{"compound": "GdV₂O₄", "space_group": "I4₁/amd", "method": "r2SCAN+rVV10", "volume per atom [Å^3/atom]": 11}
{"compound": "Pd9Te4", "space_group": "P21/c", "method": "r2SCAN meta-GGA", "shear modulus G [GPa]": 29, "Young's modulus [GPa]": 80}
{"compound": "La2Rh3Ga", "space_group": "R-3m", "system": "(11-23) surface", "method": "r2SCAN meta-GGA", "surface energy [J m-2]": 1.3}
{"compound": "BaTb₂O₄", "space_group": "Pnma", "method": "r2SCAN meta-GGA", "incompressibility [GPa]": 124}
{"compound": "Mg₇NiTa₁₆O₄₈", "space_group": "Fmmm", "method": "HSE06 hybrid DFT", "volume per atom [Å^3/atom]": 11}
{"compound": "La₄AuTe₃", "space_group": "Cmmm", "system": "neutral V_{La}", "method": "r2SCAN+rVV10", "M_tot(with vacancy) − M_tot(pristine) [Bohr magnetons]": 0.00}
{"compound": "MgGa(HPO₄)(PO₄)·2H₂O(001) slab", "space_group": "P2₁", "method": "r2SCAN+rVV10", "surface energy [J m-2]": 0.8}
{"compound": "MgHf4N5", "space_group": "I4/m", "method": "DFT (PBEsol)", "volume per atom [Å^3/atom]": 11}
{"compound": "Cu2Ga2TeSe3", "space_group": "C2", "method": "r2SCAN meta-GGA", "volume per atom [Å^3/atom]": 23}
{"compound": "aluminum orthoniobate (AlNbO₄)", "space_group": "I4₁md", "method": "DD-r2SCANH with spin-orbit coupling", "Eg^dir − Eg (DD-r2SCANH) [eV]": 0.00}
{"compound": "B2 ScAg", "space_group": "Pm3̄m", "system": "no spin", "method": "r2SCAN meta-GGA", "volumetric mass density [g cm⁻³]": 6.37, "cohesive energy per atom [eV per atom]": 3.71, "density of states at the Fermi energy [per eV per atom]": 0.683}
{"compound": "Y4Ag3Ga", "space_group": "R-3m", "method": "RPBE", "E_ads(H) from RPBE [eV]": -0.70}
{"compound": "Ca₄BiO(BO₃)₃(010) slab", "space_group": "Cm", "method": "band alignment in G0W0 (on r2SCAN's bands)", "remark": "from the mean of two faces 0.4 eV apart; a learned potential puts a cut that couldn't be used 0.28 J/m² lower", "G0W0 ionization potential of the most stable surface [eV]": 6.62, "E_vac − E_CBM (G0W0, most stable face) [eV]": 1.57}
{"compound": "Cr₂UO₆(101̄1) slab", "space_group": "P3̄1m", "method": "r2SCAN meta-GGA", "E_ads(H) on an anion [eV]": -1.50}
{"compound": "Sc₄Co₃Cu", "space_group": "P4/mmm", "method": "r2SCAN+rVV10", "particle elongation (Gibbs–Wulff construction)": 1, "flatness of the minimum-surface-energy crystal shape": 1.14, "weighted surface energy of the Wulff shape [J m-2]": 1.965, "formation energy E_f of 5 nm NPs [eV per atom]": -0.050, "Wulff shape sphericity Ψ": 0.95}
{"compound": "Ca3Ga4O9", "space_group": "Cmm2", "method": "HSE06 hybrid DFT", "calculated band gap [eV]": 4.4}